DFT results

| Compound | Case | Theory | Remark | Result |
|---|---|---|---|---|
| oxygen vacancy (V_O) in amorphous InGaZnO4 quenched at 3 K/ps | 168-atom sample no. 5 | DD-PBE0 | a learned potential made the glass; not checked against measurements | long-range Em from the lowest-energy site in the +2 charge state 1.58 eV |
| surface reaction CH3O_ads → CH3_ads + O_ads on Al3Sc(111), Al/Sc termination | - | harmonic transition-state theory on r2SCAN+rVV10//rev-vdW-DF2 | the same calculation in rev-vdW-DF2 missed its lab check on barriers | log10 of the forward rate coefficient in s⁻¹ at 200 °C 4.0; log10 of the forward rate coefficient in s⁻¹ at 300 °C 5.8; log10 of the forward rate coefficient in s⁻¹ at 400 °C 7.0; log10 of the reverse rate constant in s⁻¹ at 300 °C, per site at unit coverages -7.2 |
| POBr + O channel of gas-phase PO2Br dissociation | - | B2GP-PLYP-D3(BJ)//ωB97X-D3(BJ) | not checked against measurements | D_0 4.84 eV |
| Ca-doped SrTiO3 perovskite (4 Ca replacing Sr per 8 f.u.) | one quasi-random cell, (110) film at 0% biaxial strain, space group Pm | DD-PBE0 on r2SCAN+rVV10 geometries | not checked against measurements; for one orientation of the dopants | calculated band gap Eg 3.60 eV |
| CH3C(CH2)CH2 on the (0001) surface of ruthenium | - | RPBE//rev-vdW-DF2 | the same calculation in rev-vdW-DF2 missed its lab check | ΔE_form (ref. CH4(g) and H2(g)) 3.75 eV |
| non-crystalline In–Ga–Zn oxide with [In]:[Ga]:[Zn] = 3:1:2 | H atom (of a hydroxyl; nearest O at 0.977 and 2.04 Å; its O has In at 2.14 Å (which has 6 O), In at 2.31 Å (6 O), In at 2.46 Å (6 O)) at interstitial H (charge +1; as a hydroxyl; nearest metals In at 2.6 Å, In at 2.7 Å, In at 2.8 Å, Ga at 2.8 Å and In at 2.9 Å) | r2SCAN meta-GGA | such values missed their lab check, which had only other elements; a learned potential made the glass | NQCC C_Q for ²H 0.261 MHz; EFG asymmetry parameter η 0.02 |
| neutral Rb atom interacting with a neutral Zr atom in vacuum | lowest electronic state found, head-on collision, by centre-of-mass energy | scalar-relativistic MP2 | not checked against measurements | closest-approach distance at 1000 eV 0.639 angstrom; closest-approach distance at 3000 eV 0.459 angstrom |
| cubic gallium arsenide | O_As-H_i associate, charge +2, atom: Ga with 1 O at 2.05 Å and 3 As at 2.42 to 2.50 Å, 2.1 Å from the defect | HSE06 ΔSCF on r2SCAN geometries | such values missed their lab check, which had only other elements; one k-point can split like atoms by about 0.3 eV | EB(Ga 2p) − EB(Ga 2p, perfect crystal) 0.91 eV |